thermal atomic layer deposition of Mo₃Si on the silicon-terminated (110) surface of Mo₃Si from Mo(N(CH₃)₂)4, SiH₄ and H₂ pulsed in that order (doses: 10 Pa for 2 s then 100 Pa for 10 s then 100 Pa for 10 s, with 5 s purges) was studied in a mean-field microkinetic model on optB88-vdW//rev-vdW-DF2 (worse than guessing on published processes) (remark: this model missed its lab check; growth from the precursor alone may be false; the model has no sink for the precursor's carbon, so any that stays limits growth; saturation is unsure, as dense layers rebuild the surface; self-limited growth, off the film's composition; the precursor alone deposits more if its residues can form a compound; growth that counts as self-limited may still rise with the dose), where its net Mo deposition per ALD cycle at 300 °C equals 8.0 atoms/nm², its net Si deposition per ALD cycle at 300 °C equals 16 atoms/nm², its net Mo deposition per ALD cycle at 400 °C equals 4.0 atoms/nm² and its net Si deposition per ALD cycle at 400 °C equals 8.0 atoms/nm².